DFT results

When V2PaBa3O9 (Cm) is calculated with r2SCAN+U, the formation enthalpy is -3.2 eV/atom.
When Tb5Ru19P12 (P-62m) is calculated with r2SCAN meta-GGA, the formation enthalpy is -0.9 eV/atom.
We ran r2SCAN+rVV10 on C12H14CoN4O6 (P-1) and found that its formation enthalpy is -0.4 eV/atom.
When FeMg3O4 (P-1) is calculated with r2SCAN+U, the formation enthalpy is -2.6 eV/atom.
When ZnIr4Sr2Ge3 (P-4m2) is calculated with r2SCAN meta-GGA, the formation enthalpy is -0.6 eV/atom.
We ran r2SCAN+rVV10 on C12H9Cl4NO (P-1) and found that its formation enthalpy is -0.2 eV/atom.
We ran r2SCAN meta-GGA on CuPt2Hf (Pmmn) and found that its formation enthalpy is -0.9 eV/atom.
When CoB (I41/amd) is calculated with r2SCAN meta-GGA, the formation enthalpy is -0.3 eV/atom.
When PdTlK2F6 (C2/m) is calculated with r2SCAN meta-GGA, the formation enthalpy is -2.2 eV/atom.
When Pt2PdRh6 (P4_2/mnm) is calculated with r2SCAN meta-GGA, the formation enthalpy is 0.0 eV/atom.
We ran r2SCAN meta-GGA on AmGeO (R-3m) and found that its formation enthalpy is -2.0 eV/atom.
We ran r2SCAN meta-GGA on Rb2Sr(TeO3)2 (R-3m) and found that its formation enthalpy is -1.8 eV/atom.
We ran r2SCAN meta-GGA on AlZnAu3 (Cmcm) and found that its formation enthalpy is -0.2 eV/atom.
When Np2SrK3O9 (P-3m1) is calculated with r2SCAN meta-GGA, the formation enthalpy is -2.7 eV/atom.
When C10H12O4 (P2_1/c) is calculated with r2SCAN+rVV10, the formation enthalpy is -0.3 eV/atom.
We ran r2SCAN+rVV10 on VBaRbSe4 (P2_1/m) and found that its formation enthalpy is -1.5 eV/atom.